Simulation summary

monoclinic CaSbCl6 in C2/m by HSE => theoretical electronic band gap 0.91 eV
Mg6Pd2In in Immm by r²SCAN => hyperbolic bandwidth 0.00 eV, average interband contribution to Im(ε) in the 800–2500 nm range 59
tetragonal Bi2WTi4 in I4/mcm by r²SCAN => net spin moment 0.00 μB per atom
orthorhombic Ga2Zr5Se2 in Cmce by r²SCAN => average Zr Bader charge 1.23 e, average Ga Bader charge -1.55 e, average Se Bader charge -1.53 e
Zr3RhAl3Si2 in P-62m by r²SCAN => interband imaginary permittivity ε″ at 3 eV 17, interband imaginary permittivity ε″ at 5 eV 10
monoclinic AuBa5 in Cm by r²SCAN => density of states at the Fermi level 0.51 per eV per atom
rhombohedral AmYN2 in R-3m by r²SCAN => reflection dip wavelength λ_dip 600 nm, dip reflectivity R_dip 25 %
K2Pt(IO3)6 in R-3 by r²SCAN => E_form -0.60 eV/atom